1. hexagonal Ti3SiC2 (space group P6_3/mmc), Cu_C center: optB86b-vdW on r2SCAN geometries (remark: not checked against measurements) dissolution energy of Cu with bulk Cu and diamond as reference states 4.73 eV
2. gaseous Rh(acac)(CO)⁻, doublet, anion of: (acetylacetonato)(carbonyl)rhodium: ωB97X-D3(BJ) shortest Rh–O bond length (central atom to ligand) 2.161 Å, center-to-ligand d_max(Rh–O) 2.330 Å, distance from central Rh to ligand C 1.792 Å, smallest C–Rh–O bond angle 107 deg, largest C–Rh–O bond angle 171 deg, angle between two Rh–O bonds 83 deg
3. GaN(0001) with 0.75 ML OH and 0.25 ML H2O on the top-layer Ga atoms, band of the torsion of OH bonded to Ga (mixed with the Ga-O stretch of OH bonded to Ga; torsion of OH2 bonded to Ga; the highest in wavenumber of 4 such; one mode per cell), computational cell 1.0 nm² in area: rev-vdW-DF2 (remark: not checked against measurements; the slab has an unscreened polarization field) absolute IR intensity A per cell (E-field perpendicular to the surface) 2.5 km/mol
4. free pair of neutral vanadium and nickel atoms, spin treatment: unrestricted, state: lowest found: scalar-relativistic r2SCAN total spin squared ⟨S²⟩ at an interatomic distance of 0.2 Å 3.76, total spin squared ⟨S²⟩ at an interatomic distance of 0.25 Å 1.51, total spin squared ⟨S²⟩ at an interatomic distance of 0.3 Å 1.48, total spin squared ⟨S²⟩ at an interatomic distance of 0.35 Å 0.76, total spin squared ⟨S²⟩ at an interatomic distance of 0.4 Å 0.76, total spin squared ⟨S²⟩ at an interatomic distance of 0.45 Å 0.77
5. monoclinic HfO2 (space group P2_1/c), Co_Hf center, N↑ − N↓ equivalent to 4 μB at q = +1 and 5 μB at q = 0, higher-lying local minimum at q = +1: HSE (remark: the same atoms are lower as another defect; may be a broken-symmetry spin state; the host also self-traps holes; such energies were too low in their lab check) vertical photoionization energy for hole emission from charge state +1 1.52 eV
6. Ni(111)-mediated fragmentation of Zn(C2H5)* into Zn* and C2H5*: rev-vdW-DF2 (remark: this method puts whole depositions too far uphill) reaction energy with each species adsorbed separately 0.03 eV
7. gas-phase reaction Ti(SiH3)(OMe)3 → Ti(OMe)3 + SiH3: ωB97M-V//PBE0-D3(BJ) (remark: not checked against measurements) BDE at 298 K 193.9 kJ/mol, ΔG (298 K, 1 bar) 137 kJ/mol, ΔG (500 K, 1 bar) 96 kJ/mol, ΔG (700 K, 1 bar) 56 kJ/mol
8. surface dissociation step CH3OH* + * → CH3O* + H* on Al/Rh-terminated RhAl(110): rev-vdW-DF2 length of the breaking O-H bond in the transition state 1.39 Å, rigid-slab imaginary frequency at the first-order saddle point, given as a positive number 921 1/cm, net Bader charge on the adsorbate in the activated complex -0.50 e, ZPE(TS) − ZPE(reactant state) -0.20 eV
9. perovskite SrTiO3, (110) film at +2% biaxial strain, space group Cc, pseudocubic axes a ≤ b: r2SCAN+rVV10 (remark: not checked against measurements; omits the quantum motion that keeps real SrTiO3 non-polar) mean polar displacement Δ_Ti along a 0.066 Å, average polar displacement of Ti along b 0.066 Å, polar displacement parallel to c averaged over titanium sites 0.109 Å
10. OH-terminated amorphous Al2O3 (7.2 OH nm⁻²), Mo(CO)6 adsorbed on a full inhibitor layer of butyl(dimethylamino)dimethylsilane (bound by SiMe2(nBu)(NMe2) + H* → SiC6H15* + C2H7N; 2.7 per nm²), less one molecule per cell,, lateral cell area 1.11 nm², under 10 Pa of gas: transition-state theory on ωB97M-V//r2SCAN+rVV10 (remark: not checked against measurements; one patch of a glass that a learned potential made; the reference layer relaxed to a lower form; the slab has a lower form; with estimated vibrations) log10 of the equilibrium site occupancy (fraction of sites) by the intact molecule at 250 °C, neglecting reactions -8.4
11. gas-phase negative ion formation via e⁻ + HfH3 → HfH2 + H⁻: PBE0-D3(BJ)//ωB97X-D3(BJ) (remark: not checked against measurements) 0 K thermochemical threshold energy 2.53 eV
12. rhombohedral MoS2, Fe_i center: r2SCAN+rVV10 with HSE06 band edges (remark: a lower state may be missing; less sure for a partly filled d or f shell; a charge may not be stable) trap level E_t − E_v (−/2−) 1.33 eV, trap depth E_c − E_t (−/2−) 0.09 eV
13. free pair of neutral silver and platinum atoms, lowest electronic state found, relative to the separated-atom limit: scalar-relativistic ωB97M-V (remark: not checked against measurements) interatomic potential at 0.9 Å 447.4 eV, interatomic potential at 1 Å 278.8 eV
14. amorphous In-Ga-O with In:Ga = 1:5, O atom (bonded to 3 Ga; 2.98 Å from the defect) at an O vacancy (charge +2; the missing O was bonded to 3 Ga; nearest metals Ga at 1.7 Å, Ga at 2.1 Å, Ga at 2.2 Å, Ga at 2.4 Å and Ga at 3.2 Å): LAK on r2SCAN geometries (remark: such values missed their lab check; a learned potential made the glass) ¹⁷O QCC (C_Q) 5.58 MHz
15. amorphous-phase InGaZnO4, In atom (bonded to 5 O; 3.16 Å from the defect) at an O vacancy (charge +2; the missing O was bonded to 3 In; nearest metals In at 2.1 Å, In at 2.2 Å, In at 2.2 Å, Zn at 3.0 Å and In at 3.2 Å): r²SCAN (remark: not checked against measurements; a learned potential made the glass; without the cell's charged background, about 0.2 eV higher per unit of positive charge; with the core hole its sign may differ) initial-state chemical shift of the In 1s binding energy from its mean in the defect-free film -0.21 eV, ΔE_B(In 1s, initial state) with respect to the same site in the defect-free cell -0.04 eV
16. siloxane-bridged α-quartz SiO2(0001) with 0.7 HCl/nm² adsorbed on the bare surface, periodic surface cell, 1.44 nm² in area: r2SCAN+rVV10 (remark: a rebuilt layer, which a real surface needn't reach) Q_Bader (mean, before modification) of surface Si that ends up bonded to 1 added Cl 3.35 e, post-modification mean Bader charge of surface Si bound to 1 added Cl 3.30 e, d_bb(Si–O), mean over intact back bonds, before modification, surface Si bonded to 1 added Cl 1.607 Å, final mean length of surviving Si–O back bonds at surface Si coordinated by 1 added Cl 1.610 Å
17. hexagonal Zr5Sb3Se (space group P6_3/mcm), geometry optimized at the r²SCAN level: r2SCAN + spin-orbit coupling (ρ₀λ)_a, constant mean free path 27.2 ×10⁻¹⁶ Ω m², ρλ along the c axis at constant λ 15.1 ×10⁻¹⁶ Ω m², ρ_0λ from the directionally averaged conductivity in the constant-mean-free-path approximation 21.5 ×10⁻¹⁶ Ω m²
18. Co (0001) surface, no adsorbates, etch step HF(g) → F (on 3 Co) + H (on 3 Co) (HF breaking its H-F bond), periodic surface cell, 0.84 nm² in area: r2SCAN+rVV10 zero-point correction to the activation barrier from the adsorbed state -0.15 eV, ZPE correction to the transition-state energy (vs. separated reactants) -0.12 eV, zero-point correction to the adsorption energy before reaction 0.03 eV, zero-point energy correction to the reaction energy, from separated reactants to product -0.03 eV
19. gas-phase negative ion formation via e⁻ + MoHF5 → MoF5 + H⁻: CCSD(T)//ωB97X-D3(BJ) (remark: not checked against measurements; some of this molecule's thresholds have a large triples correction) 0 K thermochemical threshold energy 0.45 eV
20. cubic Al (space group Fm-3m): r²SCAN (remark: not checked against measurements) bulk ballistic conductance per unit area along [100] at 300 K 1.48 ×10¹⁵ S/m²
21. In-Ga-Zn oxide (amorphous, 2:2:1 metal atomic ratio), In atom (bonded to 6 O; 2.64 Å from the defect) at interstitial H (charge +1; as a hydroxyl; nearest metals Zn at 2.3 Å, In at 2.5 Å, Zn at 2.6 Å, In at 2.6 Å and In at 2.8 Å): LAK on r2SCAN geometries (remark: such values missed their lab check, which had only other elements; a learned potential made the glass) ¹¹⁵In quadrupole coupling C_Q (eQV_zz/h) 146 MHz
22. monoclinic (P21/c) ZrO2 with Ga on 6.25% of the cation sites and F on 3.12% of the anion sites, stress-free, one quasi-random Zr30Ga2O62F2 cell: r2SCAN+rVV10 mean static relative permittivity at constant strain 19.1, smallest principal static relative permittivity, strain-clamped 15.9, intermediate principal static dielectric constant at constant strain 20.3, maximum principal value of the clamped static dielectric tensor (constant strain) 21.1
23. tetragonal Al3Ti (space group I4/mmm), Cu_Ti center, Δμ_i ≤ 0 and vacancy E_f ≥ 0 as the only bounds on the rich limits, no limits from other compounds: PBEsol on r2SCAN geometries (remark: not checked against measurements) dissolution energy of Cu from bulk Cu (Ti-rich) 2.00 eV, dissolution energy of Cu from bulk Cu (Al-rich) 0.39 eV
24. gaseous HfCl3(OSiH3), name: trichloro(siloxo)hafnium: ωB97X-D3(BJ) net Hirshfeld charge on the Hf atom 0.74 e, per-atom Cl Hirshfeld charge -0.19 e, Hirshfeld charge on the siloxo ligand -0.18 e
25. hexagonal C (space group P6_3/mmc), graphite-type structure, uniaxial tension along [2-1-10], all other stress components relaxed: r2SCAN+rVV10 lateral strain normal to both the tensile axis and [0001] at 25% elongation -2.4 %, lateral strain normal to both the tensile axis and [0001] at 27.5% elongation -2.4 %, lateral strain normal to both the tensile axis and [0001] at 30% elongation -2.6 %, lateral strain normal to both the tensile axis and [0001] at 32.5% elongation -2.6 %, lateral strain normal to both the tensile axis and [0001] at 35% elongation -2.7 %, lateral strain normal to both the tensile axis and [0001] at 37.5% elongation -2.8 %
26. solid C3H12BN (SMILES [BH3-][N+](C)(C)C), molecular crystal, space group R3m, 1 formula unit per primitive cell: rev-vdW-DF2 (remark: this method missed its lab check on differences between like compounds; probably too high, as the crystal has no thermal expansion or disorder) sublimation entropy ΔS_sub at 298 K and 1 bar 164 J/(mol K)
27. Ru interstitial in a-Ni55W45, relaxation started from the biggest holes in the network, averaged over sites: RPBE on r2SCAN geometries (remark: not checked against measurements; a learned potential made the glass) E_sol vs. bulk Ru 0.08 eV, solution energy at the saddle point of the lowest-barrier hop, relative to bulk Ru 2.32 eV
28. Ti-site-substituted SrTiO3 in the perovskite structure (1 Zr per 4 f.u.), epitaxial (110) film, +2% in-plane biaxial strain, P1 symmetry, axes a_pc ≤ b_pc: r2SCAN+rVV10 (remark: not checked against measurements; for one orientation of the dopants; the cell is polar, so this may be a frozen ferroelectric's response; omits the quantum motion that keeps real SrTiO3 non-polar; includes local shifts around the defects) ionic dipole moment per unit volume from formal charges 16.6 μC/cm2
29. HCN* dissociation to CH* + N* at the (110) surface of tungsten: rev-vdW-DF2 length of the breaking C-N bond in the transition state 2.00 Å, rigid-slab imaginary frequency at the first-order saddle point, given as a positive number 392 1/cm, net Bader charge on the adsorbate in the activated complex -1.76 e, ZPE(TS) − ZPE(reactant state) -0.07 eV
30. yttrium-doped Ga0.75Sc0.25N, hexagonal BN-like polymorph with planarity enforced, 16.7% cation-site doping, zero external stress, random alloy modelled by one Ga28Sc12Y8N48 SQS: r2SCAN+rVV10 cell volume per cation 25.05 Å3, axial ratio c/a 1.316
31. In-Ga-Zn oxide (amorphous, 3:2:1 metal atomic ratio), O atom (bonded to 3 In and 1 Ga; 3.29 Å from the defect) at an O vacancy (charge 0; the missing O was bonded to 2 In and 1 Ga; nearest metals In at 1.8 Å, In at 2.3 Å, Ga at 2.6 Å, Ga at 3.0 Å and Ga at 3.3 Å): r²SCAN (remark: such values missed their lab check; a learned potential made the glass; it may ionize in a larger cell) ¹⁷O QCC (C_Q) 2.03 MHz, EFG tensor asymmetry 0.78
32. a single Ir adatom at a B step (with a triangular microfacet), with Si in every second site of its edge, of Ir(111): transition-state theory on RPBE with r2SCAN+rVV10's prefactor (remark: the same calculation in r2SCAN+rVV10 missed its lab check on barriers; the adatom is metastable, as it's lower once it enters or rearranges the surface; the added element's arrangement is assumed) rate constant k(25 °C) per path for terrace hops 820000 s⁻¹, rate constant k(100 °C) per path for terrace hops 1.7e+07 s⁻¹, rate constant k(250 °C) per path for terrace hops 5.3e+08 s⁻¹, rate constant k(400 °C) per path for terrace hops 3.6e+09 s⁻¹